Computed values

[r²SCAN] B19 IrMo (No. 51), Ir/Mo site exchange, charge: 0: energy cost of swapping two nearby atoms = 1.27 eV
[r²SCAN] FeSi-type AlPt, Al/Pt site exchange, charge: 0: energy cost of swapping two nearby atoms = 3.29 eV
[r²SCAN] Cu3BiS4 (No. 121), Bi/Cu site exchange, charge: 0: energy cost of swapping two nearby atoms = 0.76 eV
[r²SCAN] C49 titanium disilicide, Si/Ti site exchange, charge: 0: energy cost of swapping two nearby atoms = 3.93 eV
[r²SCAN] Mg2Ga (P-62c), Ga and Mg on each other's sites, charge: 0: energy cost of swapping two nearby atoms = 0.78 eV
[r²SCAN] LaIr2Zn2 (P4/mmm), Ir and Zn on each other's sites, charge: 0: energy cost of swapping two nearby atoms = 0.82 eV
[r²SCAN+U] beta-MnTe2O5, Mn/Te site exchange, charge: 0: energy cost of swapping two nearby atoms = 1.88 eV
[r²SCAN] α-pentatantalum trisilicide (No. 140), Si/Ta site exchange, charge: 0: energy cost of swapping two nearby atoms = 3.65 eV